At the DFT-r2SCAN level, the O-Ga pair (Oᵢ–Ga_{Si}) in 4H-carborundum in P6₃mc (ground-state configuration in each charge state) (remark: not checked against measurements) shows a V_rel (q = +1, E_F = VBM) of 14.1 Å³, a trace of the relaxation volume tensor for q = +1, E_F at the CBM of 14.5 Å³, a linear strain dependence of the formation energy under in-plane biaxial tension on (001), defect charge +1, Fermi level pinned at the valence band edge of -322 meV/%, a rate of change of the formation energy with uniaxial-stress tensile strain along [100], q = +1, Fermi energy at the valence band edge, lowest value over orientations of -144 meV/% and a maximum strain derivative of the defect formation energy over orientations, uniaxial tension along [100], charge state +1, Fermi level at the VBM of -99 meV/%.

According to DFT-HSE06, Lu on Hf's site next to W on Hf's site in monoclinic HfO2 in P21/c (in its lowest form at each charge) (remark: not checked against measurements) has a V_rel (q = 0) of 0.3 Å³.

At the DFT-r2SCAN level, the Co interstitial (Coᵢ) in zinc-blende gallium monoarsenide (ground-state configuration in each charge state) shows a V_rel (q = +1, E_F = VBM) of 6.7 Å³, a trace of the relaxation volume tensor for q = +1, E_F at the CBM of 24.4 Å³, a linear strain dependence of the formation energy under in-plane biaxial tension on (001), defect charge +1, Fermi level pinned at the valence band edge of -34 meV/% and a dE^f/dε under [110] uniaxial tension, charge state +1, E_F = E_V of -17 meV/%.

According to DFT-r2SCAN, interstitial N next to a vacancy of Al in Al3Ni in Pnma (vacancy on the 4c Al site) (remark: a host atom left its site as it relaxed) has a relaxation volume in a 192-site supercell of 5.9 Å³, a shortest defect–Al distance of 1.84 Å, a distance from the N defect atom to the center of the vacant site of 2.41 Å and a Bader net charge of the nitrogen atom forming the defect of -2.44 e.